DFT results

GaInTe3(0 1 0) surface (Cc), slab thickness = 6.4 Å
functional: PET-OMat-S+D3(BJ) (machine-learned potential)
E_surf: 0.4 J/m^2

MoNbW4(0 1 0) surface (Amm2), slab thickness = 6.3 Å
functional: HSE06
remark: doubtful: it includes the strain energy of another functional's geometry
E_surf: 4.1 J/m^2

AuNi3Zn2(1 1 0) surface (P4/mmm), slab thickness = 5.9 Å
functional: vdW-DF-cx
remark: doubtful: it includes the strain energy of another functional's geometry
E_surf: 2.2 J/m^2

CaScTaIr2 (I-4m2), (100) surface, 6.5 Å film
functional: r2SCAN+rVV10
E_surf: 1.9 J/m^2

Ni6Sc2Si(0001) surface (P-3m1), slab thickness = 10.6 Å
functional: PET-OMat-S (machine-learned potential)
E_surf: 1.5 J/m^2

BiCaLi(1 0 0) surface (Pnma), slab thickness = 7.7 Å
functional: r2SCAN
E_surf: 0.8 J/m^2

Li3O4Os(0 1 0) surface (C2/m), slab thickness = 4.3 Å
functional: PBEsol
remark: not the ground state
E_surf: 1.5 J/m^2

BaBr2H4O2(0 0 1) surface (C2/c), slab thickness = 3.8 Å
functional: r2SCAN-L
remark: doubtful: it includes the strain energy of another functional's geometry
E_surf: 0.2 J/m^2

In4Rh(0 0 1) surface (P4/mmm), slab thickness = 6.0 Å
functional: PBEsol
E_surf: 0.7 J/m^2

MoRh4Pt4 (I4/mmm), (100) surface, 12.2 Å film
functional: HSE06
remark: doubtful: it includes the strain energy of another functional's geometry
E_surf: 2.5 J/m^2

CdMgS2(0 1 0) surface (Pmmn), slab thickness = 13.2 Å
functional: MS2
remark: doubtful: it includes the strain energy of another functional's geometry
E_surf: 0.4 J/m^2

Cl6In2Zr(0 0 1) surface (C2/m), slab thickness = 17.2 Å
functional: PBEsol
E_surf: 0.0 J/m^2

orthorhombic AgAlO2(1 0 0) surface, slab thickness = 5.3 Å
functional: r2SCAN+D3(BJ)-ATM
E_surf: 0.9 J/m^2

InSSbSn(11-20) surface (R3m), slab thickness = 7.1 Å
functional: r2SCAN+rVV10
E_surf: 0.4 J/m^2

Cd2Hg3STe4(0 1 0) surface (Cm), slab thickness = 4.5 Å
functional: optPBE-vdW
remark: doubtful: it includes the strain energy of another functional's geometry
E_surf: 0.2 J/m^2

Y3IrNi2Al3 (P-62m), (10-10) surface, 12.1 Å film
functional: PBEsol
E_surf: 1.6 J/m^2